Computed values

| Formula | Symmetry | Functional | θ$_D$^el [K] |
|---|---|---|---|
| MgScS$_2$ | R$\bar{3}$m, #166 | HISS | 559.0 |
| BaCaSi | Pnma, #62 | DFT (r2SCAN) | 250.4 |
| Li$_3$WO$_3$F$_3$ | R3, #146 | DFT (PBEsol) | 401.4 |
| LaIn$_2$BiTe$_2$S$_2$ | P2/m, #10 | PET-OMat-S (machine-learned potential) | 173.1 |
| ScCu$_2$Ga | P4/mmm, #123 | HSE12 | 257.9 |
| AgCuIn$_2$S$_2$Te$_2$ | C2, #5 | DFT (PBEsol) | 200.1 |
| CaYIr$_2$Ga | Imm2, #44 | DFT (PBEsol) | 265.8 |
| BaCa3O4 | P4/mmm | DFT (PBEsol) | 479.9 |
| RbIn2 | Imma | DFT (PBEsol) | 149.4 |
| TlK$_2$InCl$_4$ | P2/m, #10 | DFT (PBEsol) | 160.8 |
| HfZr$_5$Al$_3$N$_3$ | Cm, #8 | DFT (PBEsol) | 517.7 |
| NaCuS | P63/mmc | hybrid DFT (HSE06) | 337.4 |
| Ta2ZrMoP4 | Pmm2 | DFT (PBEsol) | 480.6 |
| Sn$_3$Ge$_4$ | R$\bar{3}$m, #166 | DFT (PBEsol) | 257.9 |
| Sr$_3$Zn$_2$O$_5$ | Immm, #71 | DFT (PBEsol) | 421.6 |
| Ta2WAl | P4/mmm | DFT (PBEsol) | 329.4 |